{"compound": "monoclinic ZrO2", "space_group": "P21/c", "system": "Ni on Zr's site, charge -2, spin 1, about C1 symmetry, nucleus: O with 2 Zr at 2.00 to 2.03 Å and 1 Ni at 2.04 Å, 2.04 Å from the atom with the most spin", "method": "HSE06", "smallest-magnitude principal value of the ¹⁷O hyperfine tensor [MHz]": -14.1, "¹⁷O A-tensor eigenvalue of intermediate magnitude [MHz]": -14.5, "largest-magnitude principal value of the ¹⁷O hyperfine tensor [MHz]": -30.6, "core spin-polarisation contribution to A_iso(¹⁷O) [MHz]": 3.66}
{"compound": "α-Al2O3", "space_group": "R-3c", "system": "F on O's site next to Zn on Al's site, charge -1, spin 1/2, about C1 symmetry, nucleus: O with 4 Al at 1.85 to 2.02 Å, 3.1 Å from the atom with the most spin", "method": "HSE06", "remark": "this charge is never the stable one", "smallest-magnitude principal value of the ¹⁷O hyperfine tensor [MHz]": -107, "¹⁷O A-tensor eigenvalue of intermediate magnitude [MHz]": -107, "largest-magnitude principal value of the ¹⁷O hyperfine tensor [MHz]": -126, "core spin-polarisation contribution to A_iso(¹⁷O) [MHz]": 3.11}
{"compound": "monoclinic HfO2", "space_group": "P2_1/c", "system": "Pb substituting for Hf (PbHf), charge -1, spin 1/2, about C1 symmetry, nucleus: O with 3 Hf at 2.08 to 2.21 Å and 1 Pb at 2.40 Å, 2.4 Å from the atom with the most spin", "method": "HSE06", "remark": "this charge is never the stable one", "smallest-magnitude principal value of the ¹⁷O hyperfine tensor [MHz]": -34.4, "¹⁷O A-tensor eigenvalue of intermediate magnitude [MHz]": -34.5, "largest-magnitude principal value of the ¹⁷O hyperfine tensor [MHz]": -60.3, "core spin-polarisation contribution to A_iso(¹⁷O) [MHz]": 6.53}
{"compound": "α-quartz SiO2", "space_group": "P3221", "system": "Hf on Si's site next to interstitial Cu, charge +2, spin 1/2, about C1 symmetry, nucleus: O with 2 Si at 1.62 to 1.65 Å, 2.61 Å from the atom with the most spin", "method": "HSE06", "smallest-magnitude principal value of the ¹⁷O hyperfine tensor [MHz]": -6.43, "¹⁷O A-tensor eigenvalue of intermediate magnitude [MHz]": -6.53, "largest-magnitude principal value of the ¹⁷O hyperfine tensor [MHz]": -13.5, "core spin-polarisation contribution to A_iso(¹⁷O) [MHz]": 1.46}